First-principles data

* a single Co adatom at a close-packed step of fcc Co(100): r2SCAN+rVV10 step attachment energy at the ascending step edge, relative to the terrace (negative if bound to the step) -0.616 eV
* single In adatom at a densely packed step edge of Ir(100): PBEsol step attachment energy at the ascending step edge, relative to the terrace (negative if bound to the step) -0.287 eV
* a single Mg adatom at a B step (with a triangular microfacet) of Pd(111): r2SCAN+rVV10 (remark: the slab's magnetism may be an artefact) step attachment energy at the ascending step edge, relative to the terrace (negative if bound to the step) -0.735 eV